| compound | symmetry | case | theory | result |
|---|---|---|---|---|
| Sr3Zn2Sn2 | Immm, No. 71 | - | DFT (PBEsol) | heat of formation -0.52 eV per atom |
| LaPd4Sn2 | I4/mcm | (101) surface, 14.6 Å film | r²SCAN+D3(BJ)-ATM | WF 4.05 eV |
| MnCoPdNi | P4_2/mmc, No. 131 | - | r2SCAN meta-GGA | near-Fermi-level density of states (DOS, window half-width ≈ 0.4 eV) 0.602 states/eV per atom; spin polarization ratio near the Fermi energy -47.56 %; largest atomic spin magnetic moment 3.710 Bohr magnetons |
| 4Hb-TaSe2 | P63/mmc | Y substituting for Ta (site 2 of 2), 1 in 12 | r2SCAN meta-GGA | near-Fermi-level density of states (DOS, window half-width ≈ 0.4 eV) 0.509 states/eV per atom |